Computed values

crystal & symmetry & system & theory & ΔE vs. the undeformed cell [meV per atom] & avg. in-plane stress (+ = tension) [GPa] \\
\hline
IF₅ & Cmc2₁ & ε_biax = +3% in the (001) plane & r2SCAN+D3(BJ) & 0.426 & 0.669 \\